## cubic GaAs, nearest-neighbor Sn$_{Ga}$–Si$_{As}$ pair, charge 0, atom: Sn with 1 Si at 2.53 Å and 3 As at 2.61 Å, part of the defect
HSE06 ΔSCF on r²SCAN geometries results
remark: such values missed their lab check, which had only other elements; one k-point can split like atoms by about 0.3 eV
Sn 3d core-level shift with respect to Sn_Ga in the +1 charge state: -0.58 eV

## diamond-cubic Ge in Fd-3m, Sb on Ge's site next to Sn on Ge's site, at the measured lattice, charge +1, atom: Sn with 3 Ge at 2.58 Å and 1 Sb at 2.76 Å, part of the defect
PBEsol ΔSCF on r²SCAN geometries results
remark: such values missed their lab check, which had only other elements; one k-point can split like atoms by about 0.3 eV
Sn 3d core-level shift with respect to Sn_Ge in the 0 charge state: 0.39 eV

## CuAu-I ordered In$_{0.5}$Ga$_{0.5}$As, nearest-neighbor H$_{i}$–Sn$_{In}$ pair, In and Ga in alternate (001) planes (the real alloy is mostly random), charge 0, atom: Sn with 1 H at 1.83 Å and 4 As at 2.61 to 2.88 Å, part of the defect
r²SCAN ΔSCF results
remark: such values missed their lab check, which had only other elements; one k-point can split like atoms by about 0.3 eV
Sn 3d core-level shift with respect to Sn_In in the +1 charge state: -0.68 eV
Sn 3d BE shift due to initial-state effects, relative to the Sn-on-In defect at q = +1: -0.71 eV
final-state screening term in ΔE$_{B}$(Sn 3d) relative to Sn_In(q = +1): 0.03 eV

## β-Ga2O3 in C2/m, Ca on Ga's site next to Sn on Ga's site, charge 0, on the Ga site with 6 O at 1.94 to 2.07 Å, atom: Sn with 6 O at 2.02 to 2.12 Å, part of the defect
HSE06 ΔSCF on r²SCAN geometries results
remark: such values missed their lab check, which had only other elements
Sn 3d core-level shift with respect to Sn_Ga in the +1 charge state: -0.42 eV

## α-SnO in P4/nmm, Na on Sn's site, charge -1, atom: Sn with 4 O at 2.16 to 2.28 Å, 3.4 Å from the defect
HSE06 ΔSCF on r²SCAN geometries results
remark: such values missed their lab check, which had only other elements
Sn 3d core-level shift (CLS) referenced to the ideal bulk crystal: -0.37 eV

## zinc-blende InP, nearest-neighbor V$_{In}$–Sn$_{In}$ pair, charge -2, atom: Sn with 4 P at 2.49 to 2.55 Å, part of the defect
PBEsol ΔSCF on r²SCAN geometries results
remark: such values missed their lab check, which had only other elements; one k-point can split like atoms by about 0.3 eV
Sn 3d core-level shift with respect to Sn_In in the +1 charge state: -0.83 eV